formula & space group & system & theory & result \\
\hline
FeGa & R$\bar{3}$m, no. 166 & - & HISS & density of states within about 0.4 eV of the Fermi level 0.245 states/eV per atom; spin polarisation near the Fermi level -36.93 %; largest spin moment on one atom 2.833 μB \\
SrPdAs(11$\bar{2}$0) slab & P6$_3$/mmc, no. 194 & 4.2 Å thick film & DFT-PBEsol & density of states within about 0.2 eV of the Fermi level 1.144 states/eV per atom \\